formula, space group, case, method, remark, result
CrAg2S2F, P-3m1, -, r2SCAN and PBEsol+U, -, static dielectric constant 24
Ni2Nb4N, Fd-3m, -, r2SCAN, -, highest phonon energy 73 meV
Ge7Si9, Pm, -, r2SCAN, -, strongest infrared line 150 cm-1; strongest infrared line's intensity 1.22 km/mol; total infrared intensity 12.1 km/mol; highest polar longitudinal frequency 492 cm-1
AlMnSi, I4mm, evaluated at temperature T = 600 K, r2SCAN, -, lattice thermal conductivity within one 100 nm grain (a) 14 W/(m K); lattice thermal conductivity within one 100 nm grain (b) 14 W/(m K); lattice thermal conductivity within one 100 nm grain (c) 13 W/(m K)
Rb2SnI6O18, R-3, -, HSE06, -, electronic permittivity 3.53; refractive index 1.88; birefringence 0.025; reflectance below the gap 0.093; electronic polarisability 48.4 Å³ per formula unit
bismuth telluride (Bi2Te3), P-3m1, mobile electrons, HSE06 + spin-orbit coupling, -, Seebeck coefficient at 300 K (doping 1e+18 per cm³) -164 μV/K; Seebeck coefficient at 300 K (doping 1e+19 per cm³) -155 μV/K; Seebeck coefficient at 300 K (doping 1e+20 per cm³) -33 μV/K
NaCsS, P4/nmm, evaluated at temperature T = 300 K, r2SCAN+rVV10, -, cubic forces at classical thermal displacements percent of harmonic 24; four phonon percent of heat carrying phonons scattering 14; tunnelling percent of conductivity 5
La4Pd3Ag, Pmm2, -, r2SCAN, -, electron phonon coupling lambda 0.55; three lowest branches share of lambda 32 %; superconducting temperature 0.86 K; superconducting temperature anisotropic 0.92 K; superconducting temperature by McMillan's formula 0.98 K; superconducting temperature by Allen and Dynes formula 1.0 K
Ga2MgSe2S2, R-3m, positive charge carriers (holes), r2SCAN + spin-orbit coupling, -, highest power factor over relaxation time (300 K) 12 ×10¹⁰ W/(m K² s); highest power factor over relaxation time (600 K) 26 ×10¹⁰ W/(m K² s); highest power factor over relaxation time (900 K) 40 ×10¹⁰ W/(m K² s)
SrZnMnP2O8, P-1, -, r2SCAN+U and HSE06, -, highest polar longitudinal frequency 1184 cm-1
MgAgAs-type PdErSb, -, -, r2SCAN, signs depend on the cell's orientation, piezoelectric strain coefficient (d14) 6.0 pC/N
ZnCdO2, Pna2_1, -, r2SCAN, -, electron Frohlich coupling 0.416; electron polaron binding 25 meV; electron polaron mass 0.12 m_e; hole Frohlich coupling 1.45; hole polaron binding 89 meV; hole polaron mass 2.2 m_e